Relaxed structures from a DFT study of an N vacancy near the interface of SiO2 on GaN(1-100)

They can include metastable forms and reference structures, such as a clean host or a free molecule. Learned potentials proposed many of the starting structures, and made any amorphous part.

A periodic cell (Ga80H4N79O70Si35, charge -1), relaxed in r2SCAN:
268
Lattice="12.7344 0 0 0 10.3688 0 -0.7418 0.9081 25.2844" pbc="T T T"
N 10.891 4.725 0.4
Ga 10.904 2.752 0.585
N 4.577 4.865 0.63
Ga 10.928 7.956 0.632
Ga 1.391 8.063 0.602
N 10.849 9.911 0.633
N 1.465 10.054 0.586
Ga 1.404 2.816 0.676
N 7.71 4.631 0.688
N 1.397 4.769 0.659
Ga 7.735 8.037 0.667
Ga 4.595 2.907 0.8
Ga 4.553 8.084 0.794
N 4.625 10.038 0.812
Ga 7.732 2.721 0.942
N 7.698 10.007 0.885
Ga 12.519 0.259 1.486
Ga 9.335 5.383 1.538
Ga 12.48 5.443 1.462
N 12.511 2.209 1.56
Ga 2.967 5.501 1.593
N 9.333 7.331 1.597
N 12.542 7.395 1.563
Ga 9.344 0.233 1.714
Ga 2.988 0.304 1.683
N 9.406 2.177 1.716
N 2.982 2.254 1.672
Ga 6.172 5.448 1.656
N 2.924 7.443 1.653
N 6.165 7.391 1.666
Ga 6.15 0.287 1.829
N 6.113 2.227 1.827
N 12.499 4.803 3.333
Ga 12.507 2.842 3.407
N 2.971 4.827 3.424
N 9.341 4.792 3.406
Ga 9.335 7.989 3.44
Ga 12.52 8.024 3.401
N 12.522 9.99 3.355
Ga 9.368 2.841 3.517
Ga 2.965 2.873 3.498
N 6.152 4.818 3.489
Ga 2.946 8.043 3.483
Ga 6.162 8.018 3.509
N 9.342 9.947 3.509
N 2.966 10 3.483
Ga 6.147 2.87 3.607
N 6.147 9.967 3.597
Ga 1.348 5.446 4.329
Ga 10.941 5.437 4.34
N 10.936 7.385 4.34
Ga 10.956 0.242 4.366
Ga 1.349 0.266 4.357
N 1.354 2.221 4.363
N 4.533 2.219 4.45
N 7.773 2.204 4.442
N 10.959 2.198 4.398
Ga 7.766 5.439 4.393
Ga 4.544 5.46 4.402
N 1.352 7.395 4.356
N 4.548 7.404 4.392
N 7.759 7.384 4.411
Ga 7.766 0.244 4.452
Ga 4.538 0.265 4.452
Ga 10.935 2.844 6.234
Ga 1.359 2.85 6.211
N 1.36 4.799 6.17
N 4.554 4.802 6.234
N 7.756 4.799 6.229
N 10.931 4.795 6.188
Ga 1.363 8.025 6.194
Ga 4.552 8.032 6.243
Ga 10.926 8.026 6.187
N 1.361 9.988 6.187
N 10.939 9.983 6.199
Ga 7.761 2.844 6.274
Ga 4.546 2.852 6.276
Ga 7.75 8.022 6.263
N 4.54 9.985 6.261
N 7.751 9.974 6.269
Ga 12.521 0.257 7.139
N 2.941 2.212 7.146
N 12.516 2.217 7.148
Ga 2.938 5.445 7.133
Ga 12.52 5.441 7.14
N 2.959 7.383 7.097
N 9.36 7.384 7.143
N 12.498 7.378 7.062
N 6.156 2.206 7.161
N 9.352 2.203 7.176
Ga 6.155 5.437 7.157
Ga 9.357 5.433 7.153
N 6.14 7.387 7.159
Ga 2.936 10.618 7.159
Ga 6.141 10.616 7.165
Ga 9.358 10.615 7.154
Ga -0.013 8.005 8.913
N -0.217 9.975 8.949
Ga 6.15 2.844 9
Ga 9.345 2.841 9.024
Ga -0.208 2.867 8.987
Ga 2.935 2.861 8.98
N -0.176 4.841 9
N 2.92 4.837 8.982
N 6.155 4.802 8.994
N 9.361 4.796 8.994
Ga 2.75 7.997 8.974
Ga 6.095 8.016 9.012
Ga 9.407 8.016 8.987
N 2.941 9.959 8.973
N 6.133 9.966 8.98
N 9.35 9.972 8.978
N 7.763 7.364 9.849
N 1.361 2.158 9.854
N 4.546 2.179 9.857
N 7.735 2.208 9.942
N 10.94 2.202 9.925
Ga 7.765 5.41 9.934
Ga 10.958 5.426 9.945
Ga 4.53 5.461 9.886
N 11.054 7.379 9.902
Ga 1.363 10.558 9.925
Ga 4.525 10.568 9.91
Ga 7.732 10.615 9.87
Ga 10.956 10.598 9.891
Ga 1.397 5.609 10.02
N 4.451 7.407 9.952
Ga 1.362 2.822 11.64
Ga 7.776 8.02 11.649
Ga 4.529 2.833 11.662
N 1.337 4.753 11.749
N 4.542 4.791 11.681
Ga 11.011 7.979 11.748
N 1.38 9.835 11.72
N 4.528 9.932 11.728
N 10.951 9.93 11.698
N 7.721 9.967 11.667
Ga 7.706 2.826 11.809
Ga 10.946 2.828 11.771
N 7.778 4.769 11.792
N 10.901 4.776 11.793
Ga 4.522 7.989 11.871
Ga 1.512 7.812 11.999
N 2.94 2.171 12.516
N -0.178 2.079 12.611
N 9.333 2.132 12.627
N 6.252 7.322 12.626
N 9.351 7.413 12.631
Ga 9.338 10.566 12.568
N 6.082 2.125 12.713
Ga 2.962 5.433 12.684
Ga 6.131 5.369 12.651
Ga -0.186 10.467 12.672
Ga 2.936 10.545 12.707
Ga 6.126 10.525 12.658
Ga -0.224 5.334 12.774
Ga 9.343 5.432 12.798
N -0.273 7.272 12.949
N 3.246 7.315 13.294
H 9.365 2.398 13.614
Si 0.022 2.696 14.237
Si 2.878 2.821 14.152
O 2.858 4.406 14.158
O 5.972 4.393 14.182
Si 9.268 8.175 14.242
O 6.13 9.531 14.193
O 9.218 9.771 14.174
H 2.863 10.218 14.189
Si 5.742 2.819 14.317
O -0.236 4.273 14.262
Si 6.421 7.959 14.274
O -0.226 9.582 14.276
Si 12.164 8.036 14.522
O 9.422 5.01 14.582
O 1.496 2.248 14.783
O 4.263 2.323 14.815
O 7.889 7.602 14.883
Si 3.76 7.421 14.994
O 10.619 7.735 14.985
O 11.644 1.867 15.071
O 5.352 7.078 15.097
O 6.665 2.143 15.428
O 0.203 7.345 15.764
O 3.744 8.881 15.765
O 2.984 6.382 15.963
Si 9.335 4.697 16.154
Si 11.356 2.283 16.596
O 10.352 3.514 16.584
O 7.876 4.132 16.55
Si 7.253 2.685 16.823
O 8.247 1.471 17.138
O 9.615 5.862 17.243
O 0.013 2.741 17.271
O 10.78 1.032 17.445
Si 0.135 7.562 17.376
Si 3.929 9.16 17.354
Si 2.841 6.409 17.577
O 0.434 9.144 17.573
O 2.827 10.3 17.71
O 1.28 6.577 17.975
O 6.269 2.888 18.076
O 3.651 7.725 18.078
O 5.322 9.638 18.059
Si 9.353 1.088 18.206
O 11.509 7.268 18.183
O 3.467 5.104 18.294
Si 1.445 9.986 18.494
Si 10.133 6.537 18.607
Si 0.419 2.505 18.812
O 9.006 10.05 18.843
O 0.785 0.959 19.057
O 1.65 3.444 19.129
O 8.966 7.528 19.125
O 9.397 2.264 19.325
O 4.148 2.762 19.442
Si 3.107 3.986 19.413
Si 5.739 2.529 19.548
O 1.816 9.02 19.712
Si 5.648 9.828 19.658
O 11.946 2.946 19.774
O 6.057 1 19.926
O 10.433 5.601 19.925
Si 8.566 8.896 19.86
O 6.955 8.953 20.099
Si 10.581 2.406 20.425
O 4.324 9.509 20.562
O 6.399 3.431 20.731
Si 2.908 8.746 20.847
O 10.872 0.916 20.948
O 3.114 4.603 20.899
O 3.246 7.183 20.901
O 8.152 5.358 21.147
O 5.449 5.823 21.219
O 9.44 9.08 21.23
Si 9.754 5.093 21.314
O 10.069 3.508 21.485
Si 6.68 4.804 21.531
Si 3.852 5.864 21.547
O 12.07 8.999 21.771
Si 10.72 9.917 21.795
O 2.078 9.135 22.17
O 10.344 5.78 22.694
Si 0.591 9.298 22.791
O 3.468 5.808 23.129
O 0.329 10.889 23.101
O 6.692 4.692 23.155
O 10.541 10.444 23.307
O 2.637 0.925 23.83
O 8.217 11.073 23.805
O 8.264 6.619 23.927
O 5.433 11.11 23.869
Si 9.871 6.484 24.087
O 5.629 6.838 24.114
Si 6.895 5.867 24.242
O 0.539 8.439 24.154
Si 9.75 1.059 24.276
Si 1.1 1.311 24.25
O 10.428 7.949 24.343
O 10.098 2.624 24.352
O 0.785 2.874 24.353
Si 4.04 6.649 24.371
H 7.034 8.761 24.441
Si 6.867 1.199 24.532
Si 4.037 1.334 24.491
O 4.084 2.93 24.537
O 3.486 8.134 24.505
O 6.966 2.771 24.657
H 0.689 6.019 24.979

A periodic cell (Ga80H4N79O70Si35, charge +2, net moment 1 μB), relaxed in r2SCAN:
268
Lattice="12.7344 0 0 0 10.3688 0 -0.7418 0.9081 25.2844" pbc="T T T"
N 10.895 4.694 0.409
Ga 10.907 2.722 0.575
N 4.576 4.829 0.627
Ga 10.935 7.928 0.623
Ga 1.395 8.031 0.594
N 10.857 9.88 0.629
N 1.469 10.019 0.591
Ga 1.407 2.784 0.662
N 7.715 4.601 0.696
N 1.399 4.737 0.656
Ga 7.742 8.007 0.665
Ga 4.598 2.873 0.784
Ga 4.555 8.054 0.787
N 4.628 10.004 0.817
Ga 7.736 2.688 0.924
N 7.703 9.973 0.89
Ga 12.481 5.414 1.442
Ga 12.523 0.228 1.464
Ga 9.34 5.353 1.523
N 12.515 2.177 1.56
Ga 6.175 5.416 1.635
Ga 2.971 5.47 1.572
N 9.343 7.3 1.608
N 12.547 7.363 1.575
Ga 9.351 0.201 1.698
Ga 2.991 0.272 1.669
N 9.409 2.144 1.715
N 2.985 2.221 1.671
N 2.924 7.409 1.664
N 6.167 7.359 1.671
Ga 6.155 0.256 1.816
N 6.117 2.194 1.823
N 12.505 4.774 3.338
Ga 12.51 2.812 3.388
N 2.974 4.798 3.427
N 9.346 4.763 3.411
Ga 9.343 7.962 3.43
Ga 12.527 7.998 3.392
N 12.526 9.96 3.362
Ga 2.971 2.843 3.479
Ga 9.37 2.812 3.499
N 6.157 4.791 3.489
Ga 2.945 8.016 3.475
Ga 6.169 7.991 3.493
N 9.35 9.917 3.514
N 2.97 9.971 3.491
Ga 6.155 2.842 3.587
N 6.153 9.938 3.602
Ga 1.352 0.24 4.334
Ga 10.96 0.216 4.349
Ga 1.351 5.417 4.303
Ga 10.943 5.405 4.317
Ga 4.545 0.241 4.43
Ga 7.773 0.219 4.435
N 1.358 2.193 4.367
N 7.777 2.177 4.446
N 10.963 2.17 4.401
Ga 4.553 5.429 4.375
Ga 7.771 5.412 4.373
N 1.355 7.367 4.39
N 4.547 7.375 4.404
N 7.765 7.357 4.419
N 10.95 7.355 4.364
N 4.539 2.192 4.45
Ga 1.362 2.823 6.186
Ga 10.929 2.818 6.211
N 1.365 4.778 6.179
N 4.567 4.784 6.234
N 7.763 4.78 6.233
N 10.931 4.773 6.193
Ga 1.366 8.013 6.195
Ga 4.578 8.016 6.214
Ga 7.757 8.005 6.242
Ga 10.917 8.006 6.173
N 1.365 9.963 6.202
N 10.944 9.955 6.213
Ga 4.563 2.831 6.252
Ga 7.767 2.825 6.255
N 4.548 9.961 6.267
N 7.758 9.954 6.275
N 2.949 2.19 7.14
N 12.518 2.187 7.146
Ga 2.956 5.404 7.093
Ga 6.17 5.42 7.141
Ga 9.355 5.414 7.141
Ga 12.514 5.397 7.102
N 2.959 7.359 7.14
N 12.517 7.35 7.132
Ga 2.946 10.611 7.119
Ga 6.153 10.604 7.15
Ga 9.358 10.602 7.145
Ga 12.523 10.607 7.112
N 6.163 2.191 7.168
N 9.356 2.187 7.185
N 6.145 7.374 7.179
N 9.365 7.369 7.165
Ga 2.97 2.812 8.95
Ga 3.068 8.034 8.914
Ga 12.418 8.026 8.9
Ga -0.241 2.812 8.958
Ga 6.172 2.842 8.984
Ga 9.335 2.834 9.011
N -0.205 4.789 8.995
N 2.951 4.791 8.969
N 6.172 4.798 8.999
N 9.36 4.787 9
Ga 6.157 8.019 9.005
Ga 9.349 8.02 8.985
N -0.227 9.938 8.97
N 2.966 9.943 8.975
N 6.139 9.963 8.988
N 9.35 9.97 8.994
N 1.362 2.097 9.814
Ga 1.379 5.461 9.832
N 4.56 2.189 9.87
N 10.935 2.202 9.943
Ga 4.568 5.433 9.879
Ga 7.776 5.406 9.945
N 7.763 7.362 9.891
Ga 1.37 10.423 9.921
Ga 4.562 10.599 9.915
Ga 7.733 10.63 9.879
Ga 10.927 10.611 9.919
N 7.739 2.218 9.962
Ga 10.928 5.407 9.953
N 4.508 7.387 10.008
N 10.978 7.364 9.977
Ga 1.361 2.39 11.625
Ga 4.563 2.855 11.667
N 4.568 4.813 11.687
N 1.406 5.88 11.657
Ga 7.776 8.046 11.683
N 4.542 9.976 11.735
N 7.715 9.992 11.68
N 10.93 9.96 11.732
Ga 7.712 2.851 11.825
Ga 10.931 2.866 11.774
N 7.807 4.791 11.811
N 10.94 4.814 11.802
Ga 10.94 8.025 11.816
N 1.379 9.78 11.781
Ga 4.59 8.057 11.892
Ga 1.415 7.87 12.426
N 2.957 2.19 12.514
N -0.192 2.087 12.615
N 9.341 2.172 12.648
N 6.246 7.345 12.643
Ga 9.309 10.611 12.601
N 6.08 2.167 12.739
Ga 6.173 5.396 12.666
Ga 3.062 5.552 12.651
N 9.322 7.439 12.703
Ga -0.24 10.455 12.743
Ga 6.149 10.574 12.692
Ga -0.235 5.494 12.76
Ga 2.993 10.523 12.762
Ga 9.356 5.454 12.853
N -0.373 7.403 13.084
N 3.188 7.453 13.268
H 9.376 2.443 13.634
O 2.686 4.47 14.007
Si 2.84 2.898 14.139
O -0.132 4.344 14.144
Si 0.022 2.762 14.241
O 5.978 4.448 14.195
O 6.066 9.552 14.196
O 9.131 9.819 14.194
Si 6.369 7.985 14.303
Si 9.193 8.228 14.315
H 2.855 10.286 14.251
Si 5.743 2.878 14.352
O -0.245 9.67 14.38
O 9.535 5.035 14.609
Si 12.065 8.144 14.678
O 1.487 2.278 14.762
O 4.226 2.465 14.805
O 7.82 7.627 14.93
O 11.604 1.979 15.036
O 5.261 7.085 15.045
Si 3.694 7.507 15.024
O 10.529 7.849 15.106
O 6.609 2.149 15.458
O 0.133 7.401 15.845
O 3.724 8.956 15.766
O 2.883 6.445 15.919
Si 9.386 4.707 16.191
O 7.923 4.099 16.465
Si 11.375 2.286 16.617
O 10.428 3.563 16.655
Si 7.285 2.677 16.833
O 8.275 1.45 17.083
O 0.077 2.657 17.239
O 9.603 5.888 17.262
O 10.782 1.009 17.396
Si 3.905 9.201 17.382
Si 0.096 7.603 17.476
Si 2.798 6.429 17.565
O 0.396 9.184 17.636
O 2.791 10.325 17.72
O 1.251 6.598 18.002
O 3.634 7.735 18.032
O 6.356 2.926 18.106
O 5.302 9.657 18.067
Si 9.356 1.038 18.178
O 3.443 5.108 18.215
O 11.468 7.298 18.255
Si 1.433 10.01 18.552
Si 10.103 6.529 18.66
Si 0.433 2.512 18.817
O 9.011 9.983 18.772
O 0.808 0.984 19.14
O 1.637 3.488 19.119
O 8.914 7.483 19.174
O 9.387 2.196 19.311
O 4.154 2.77 19.336
Si 3.117 3.996 19.363
Si 5.739 2.544 19.544
O 11.905 2.96 19.694
O 1.828 9.009 19.725
Si 5.639 9.844 19.674
O 6.046 1.016 19.917
O 10.428 5.566 19.94
Si 8.553 8.888 19.857
O 6.947 8.974 20.101
Si 10.582 2.374 20.399
O 4.318 9.519 20.575
O 6.35 3.433 20.754
O 3.178 4.6 20.85
O 10.93 0.896 20.922
O 3.266 7.175 20.878
Si 2.917 8.734 20.867
O 8.161 5.315 21.17
O 5.483 5.854 21.233
O 9.441 9.1 21.209
Si 9.757 5.045 21.328
O 10.072 3.458 21.475
Si 6.678 4.797 21.547
Si 3.882 5.863 21.529
O 12.071 8.961 21.767
Si 10.739 9.904 21.774
O 2.08 9.09 22.19
O 10.351 5.728 22.71
Si 0.586 9.251 22.794
O 3.484 5.787 23.109
O 0.327 10.842 23.108
O 6.677 4.676 23.173
O 10.549 10.426 23.289
O 2.639 0.881 23.834
O 8.223 11.028 23.81
O 8.271 6.598 23.945
O 5.437 11.061 23.876
Si 9.878 6.453 24.085
O 5.631 6.83 24.148
Si 1.103 1.273 24.241
Si 6.895 5.852 24.246
O 0.529 8.392 24.161
Si 9.756 1.03 24.261
O 10.099 2.595 24.353
O 0.789 2.836 24.352
Si 4.038 6.621 24.36
O 10.444 7.913 24.352
H 7.057 8.725 24.443
Si 6.871 1.16 24.524
Si 4.041 1.295 24.483
O 4.09 2.89 24.532
O 3.464 8.096 24.516
O 6.97 2.732 24.649
H 0.69 5.987 24.974

A periodic cell (Ga80H4N79O70Si35, charge +1), relaxed in r2SCAN:
268
Lattice="12.7344 0 0 0 10.3688 0 -0.7418 0.9081 25.2844" pbc="T T T"
N 10.895 4.7 0.407
Ga 10.908 2.728 0.581
N 4.578 4.836 0.626
Ga 10.934 7.933 0.629
Ga 1.395 8.037 0.599
N 10.856 9.886 0.63
N 1.47 10.026 0.591
Ga 1.408 2.789 0.669
N 7.716 4.606 0.694
N 1.399 4.742 0.657
Ga 7.742 8.012 0.669
Ga 4.599 2.879 0.79
Ga 4.556 8.059 0.792
N 4.629 10.011 0.817
Ga 7.737 2.694 0.932
N 7.704 9.98 0.89
Ga 12.483 5.419 1.45
Ga 12.524 0.232 1.474
Ga 9.34 5.359 1.531
N 12.515 2.182 1.561
Ga 6.176 5.422 1.642
Ga 2.972 5.475 1.579
N 9.342 7.306 1.609
N 12.546 7.369 1.572
Ga 9.352 0.206 1.706
Ga 2.992 0.276 1.676
N 9.41 2.15 1.717
N 2.986 2.227 1.672
N 2.926 7.415 1.661
N 6.169 7.365 1.671
Ga 6.156 0.261 1.823
N 6.117 2.2 1.825
N 12.504 4.776 3.336
Ga 12.511 2.815 3.396
N 2.976 4.801 3.424
N 9.346 4.767 3.41
Ga 9.344 7.964 3.44
Ga 12.526 7.999 3.397
N 12.527 9.963 3.361
Ga 2.97 2.847 3.486
Ga 9.373 2.815 3.507
N 6.158 4.794 3.488
Ga 2.948 8.017 3.479
Ga 6.168 7.994 3.502
N 9.351 9.922 3.514
N 2.97 9.974 3.489
Ga 6.154 2.845 3.595
N 6.153 9.942 3.602
Ga 1.353 0.24 4.345
Ga 1.352 5.418 4.31
Ga 10.944 5.411 4.324
Ga 4.544 0.242 4.439
Ga 7.773 0.221 4.441
Ga 10.963 0.217 4.359
N 1.358 2.194 4.366
N 4.539 2.194 4.45
N 7.778 2.18 4.445
N 10.964 2.172 4.401
Ga 4.553 5.434 4.382
Ga 7.771 5.416 4.38
N 1.355 7.368 4.376
N 4.55 7.379 4.402
N 7.765 7.36 4.419
N 10.948 7.359 4.362
Ga 1.362 2.821 6.195
Ga 10.937 2.816 6.219
N 1.365 4.774 6.172
N 4.567 4.781 6.229
N 7.763 4.78 6.232
N 10.931 4.77 6.188
Ga 1.367 8.004 6.193
Ga 4.563 8.015 6.23
Ga 10.933 8.005 6.19
N 1.366 9.961 6.197
N 10.946 9.958 6.212
Ga 4.556 2.829 6.259
Ga 7.767 2.826 6.261
Ga 7.757 8.003 6.253
N 4.546 9.964 6.266
N 7.758 9.954 6.274
N 2.947 2.187 7.146
Ga 2.956 5.414 7.096
Ga 6.166 5.421 7.144
Ga 9.359 5.415 7.143
Ga 12.515 5.407 7.106
N 2.964 7.363 7.122
N 12.514 7.355 7.117
Ga -0.207 10.594 7.131
Ga 2.943 10.598 7.138
Ga 9.362 10.599 7.147
N 6.163 2.189 7.165
N 9.357 2.186 7.182
N 12.52 2.183 7.152
N 6.144 7.372 7.173
N 9.367 7.367 7.16
Ga 6.15 10.601 7.152
Ga -0.226 2.842 8.962
Ga 2.957 2.844 8.953
Ga 6.165 2.839 8.984
Ga 9.343 2.831 9.011
N -0.189 4.807 8.992
N 2.935 4.811 8.968
N 6.168 4.796 8.998
N 9.364 4.785 8.998
Ga -0.134 7.956 8.952
Ga 2.886 7.964 8.963
Ga 6.124 8.013 9.006
Ga 9.383 8.014 8.985
N -0.212 9.912 8.97
N 2.952 9.917 8.974
N 6.136 9.961 8.984
N 9.355 9.968 8.99
N 1.364 2.101 9.815
Ga 1.378 5.699 9.777
N 4.551 2.182 9.859
N 10.945 2.196 9.933
Ga 4.551 5.44 9.87
Ga 7.776 5.409 9.934
Ga 10.945 5.415 9.942
N 7.763 7.364 9.874
Ga 1.371 10.434 9.916
Ga 4.54 10.58 9.896
Ga 7.734 10.622 9.867
Ga 10.949 10.594 9.899
N 7.739 2.213 9.953
N 4.477 7.39 9.992
N 11.009 7.368 9.959
Ga 1.363 2.421 11.616
Ga 4.561 2.85 11.652
N 4.567 4.807 11.68
N 1.408 5.867 11.679
Ga 7.775 8.039 11.664
N 4.539 9.97 11.726
N 7.716 9.987 11.67
N 10.935 9.957 11.722
Ga 7.715 2.847 11.811
Ga 10.936 2.861 11.759
N 7.808 4.788 11.804
N 10.942 4.809 11.797
Ga 10.947 8.018 11.791
N 1.382 9.768 11.781
Ga 4.581 8.046 11.866
Ga 1.414 7.84 12.406
N 2.956 2.192 12.511
N -0.185 2.087 12.611
N 9.343 2.167 12.636
Ga 3.053 5.534 12.648
N 6.244 7.342 12.632
Ga 9.314 10.605 12.581
N 6.083 2.161 12.727
Ga 6.169 5.39 12.652
Ga -0.223 5.485 12.746
N 9.324 7.438 12.689
Ga -0.232 10.448 12.729
Ga 2.987 10.516 12.748
Ga 6.145 10.566 12.672
Ga 9.362 5.452 12.835
N -0.381 7.4 13.079
N 3.195 7.448 13.267
H 9.378 2.436 13.623
O 2.723 4.464 14.032
Si 2.851 2.889 14.137
O -0.127 4.343 14.146
Si 0.03 2.761 14.232
O 5.981 4.442 14.186
O 6.07 9.552 14.186
O 9.134 9.818 14.181
H 2.864 10.298 14.242
Si 5.746 2.871 14.335
Si 6.37 7.984 14.285
Si 9.194 8.226 14.295
O -0.26 9.675 14.376
O 9.526 5.04 14.603
Si 12.058 8.144 14.66
O 1.493 2.278 14.764
O 4.237 2.441 14.801
O 7.821 7.627 14.916
O 11.613 1.984 15.038
O 5.267 7.091 15.046
Si 3.699 7.509 15.006
O 10.523 7.847 15.101
O 6.624 2.156 15.446
O 0.127 7.41 15.839
O 3.728 8.957 15.763
O 2.887 6.457 15.918
Si 9.384 4.718 16.182
O 7.922 4.115 16.477
Si 11.379 2.302 16.611
O 10.424 3.573 16.652
Si 7.284 2.688 16.822
O 8.274 1.463 17.089
O 0.075 2.679 17.244
O 9.607 5.896 17.259
O 10.787 1.028 17.401
Si 3.909 9.205 17.372
Si 0.095 7.614 17.464
Si 2.798 6.442 17.557
O 0.398 9.195 17.634
O 2.797 10.332 17.717
O 1.252 6.612 17.997
O 3.634 7.744 18.035
O 6.344 2.93 18.092
O 5.304 9.664 18.064
Si 9.361 1.055 18.177
O 3.439 5.121 18.216
O 11.471 7.311 18.255
Si 1.438 10.019 18.544
Si 10.106 6.54 18.653
Si 0.433 2.524 18.817
O 9.018 9.999 18.775
O 0.813 0.995 19.132
O 1.635 3.5 19.127
O 8.917 7.496 19.17
O 9.388 2.209 19.314
O 4.151 2.783 19.338
Si 3.115 4.011 19.364
Si 5.737 2.556 19.535
O 11.909 2.968 19.703
O 1.83 9.023 19.724
Si 5.64 9.854 19.668
O 6.043 1.027 19.912
O 10.428 5.579 19.938
Si 8.557 8.901 19.854
O 6.95 8.989 20.097
Si 10.583 2.386 20.402
O 4.321 9.529 20.573
O 6.353 3.446 20.741
O 10.928 0.907 20.925
O 3.178 4.614 20.851
O 3.267 7.187 20.88
Si 2.918 8.747 20.865
O 8.161 5.327 21.166
O 5.484 5.864 21.231
O 9.443 9.109 21.208
Si 9.758 5.059 21.328
O 10.072 3.472 21.476
Si 6.679 4.806 21.544
Si 3.883 5.875 21.531
O 12.073 8.974 21.767
Si 10.739 9.915 21.777
O 2.081 9.104 22.188
O 10.353 5.741 22.707
Si 0.588 9.264 22.796
O 3.482 5.798 23.109
O 0.329 10.855 23.108
O 6.677 4.678 23.167
O 10.548 10.437 23.29
O 2.64 0.891 23.834
O 8.222 11.039 23.809
O 8.27 6.596 23.936
O 5.438 11.073 23.875
Si 9.877 6.459 24.089
O 5.633 6.829 24.138
Si 1.105 1.282 24.247
Si 6.896 5.852 24.247
O 0.532 8.404 24.16
Si 9.755 1.037 24.267
O 10.436 7.923 24.349
O 10.098 2.602 24.353
O 0.79 2.844 24.353
Si 4.041 6.628 24.364
H 7.055 8.732 24.446
Si 6.872 1.169 24.529
Si 4.042 1.303 24.488
O 4.09 2.899 24.534
O 3.474 8.106 24.513
O 6.971 2.741 24.653
H 0.69 5.991 24.976
